Task: estimate the PW91 result for tetragonal ordered Hf0.5Zr0.5O2 (P-4m2).
Answer: theoretical minimum direct energy gap 4.230 eV

Q: What does DFT (PBEsol) give for tetragonal GePdSi2Ti2 (P4mm) (at 4 GPa)?
A: The mean atomic volume is 14.5 Å³ per atom.

Q: What does r²SCAN+rVV10 give for monoclinic HfO2 (P21/c) (+2.4% biaxial strain in the (001) plane, other dimensions held)?
A: The m_h* (harmonic average over directions) is 2.296 mₑ.

Q: What does GFN1-xTB (tight binding) give for Zr4SSe6Te (P3m1) (+0.5% biaxial strain in the (0001) plane) (remark: doubtful: it relaxed to a cell whose proportions differ from the given one's by over 8%)?
A: The N(E) within ~0.4 eV of E_F is 0.517 states/eV per atom, the strain energy per atom is 0.388 meV/atom and the mean in-plane normal stress in the tension-positive convention is 0.447 GPa.

Q: What does DFT (PBEsol) give for monoclinic ordered Ga0.5Al0.5P0.25Sb0.75 (Pm)?
A: The formation enthalpy is -0.14 eV/atom.

Q: What does PBE+D3(BJ) give for Te-I ((0001) biaxial strain, ε_∥ = +2.4%, ε_⊥ = 0)?
A: The strain energy per atom is 6.791 meV/atom and the mean in-plane normal stress in the tension-positive convention is 1.335 GPa.

Q: What does GW (G₀W₀@PBE) give for Si5Ge3 (P-43m) (+1.2% biaxial strain in the (111) plane)?
A: The theoretical bandgap energy is 0.86 eV.

Q: What does DFT (PBEsol) give for ZnHgSSe (R3m) (+1% biaxial strain in the (0001) plane)?
A: The mean atomic volume is 24.1 Å³ per atom.